DFT results

RPBE//rev-vdW-DF2 predicts that the reaction C6H6* → cyclo[CCHCHCHCHCH]* + H* on Si-terminated tetragonal WSi2(112) precovered with 14.5 Si per nm² (1.24 nm² cell) (remark: the surface itself rearranges; the layer rearranges into a lower form than its reference; the search may have missed a lower arrangement of the layer) has a reverse activation barrier from the separately adsorbed products of 1.82 eV.
r²SCAN+rVV10//rev-vdW-DF2 gives the reaction N2H4* + F* → NH2NH* + HF* on Mo(321) precovered with 10.8 F per nm² (1.11 nm² cell) (remark: the same calculation in rev-vdW-DF2 missed its lab check on clean surfaces' barriers) a reverse activation barrier from the separately adsorbed products of 0.48 eV.
rev-vdW-DF2 gives the reaction SiH2Cl2* → SiHCl2* + H* on Si-terminated Mo3Si(110) precovered with 7.4 Br per nm² (1.35 nm² cell) (remark: this method missed its lab check on clean surfaces' barriers; an adsorbed state may be short-lived; the saddle has no imaginary mode on a rigid slab; the layer rearranges into a higher form than its reference, and a lower one may exist) a reverse activation barrier from the separately adsorbed products of 0.17 eV.
RPBE//rev-vdW-DF2 predicts that the step SiH₃CH₃* → SiH₂CH₃* + H* on EtCp-precovered CoSi(100) (Co/Si termination, 1.9 EtCp nm⁻²) (1.56 nm² cell) has a reverse activation barrier from the separately adsorbed products of 0.61 eV and an energy of the transition state relative to the gas-phase reactant of -0.07 eV.
r²SCAN+rVV10//rev-vdW-DF2 gives HCOOH* → CHOH* + O* on acac-precovered Ir(211) (1.6 acac/nm²) (1.82 nm² cell, acac: acetylacetonate) (remark: the same calculation in rev-vdW-DF2 missed its lab check on clean surfaces' barriers; the layer has a lower arrangement that the search missed; counts from the reactant's rearranged layer; the top may be too high, as its layer is in a higher form than the reactant's; the search may have missed a lower arrangement of the layer) a reverse activation barrier from the separately adsorbed products of 1.51 eV.
rev-vdW-DF2 gives the reaction HCOOH* → HCO* + OH* on Ru(0001) precovered with 1.3 hfac per nm² (1.59 nm² cell, hfac: hexafluoroacetylacetonate) (remark: this method missed its lab check on clean surfaces' barriers) a reverse activation barrier from the separately adsorbed products of 0.75 eV.
r²SCAN+rVV10//rev-vdW-DF2 gives the reaction IrF* → Ir* + F* on Si-terminated IrSi(011) (axes b < a < c) precovered with 5.1 F per nm² (1.57 nm² cell) (remark: the same calculation in rev-vdW-DF2 missed its lab check on clean surfaces' barriers; the surface itself rearranges; the layer rearranges into a higher form than its reference, and a lower one may exist; an adsorbed state may be short-lived) a reverse activation barrier from the separately adsorbed products of 0.23 eV.
rev-vdW-DF2 gives CH₃CHCH₂* scission to CH₂CHCH₂* + H* on Si-terminated PtSi (011) (axis convention b < a < c) precovered by 15.8 Si nm⁻² (1.58 nm² cell) (remark: this method missed its lab check on clean surfaces' barriers; the surface itself rearranges; the layer rearranges into a lower form than its reference; an adsorbed state may be short-lived; the barrier may be too high, as the path starts above the reactants' lowest state; the search may have missed a lower arrangement of the layer) a reverse activation barrier from the separately adsorbed products of 1.84 eV.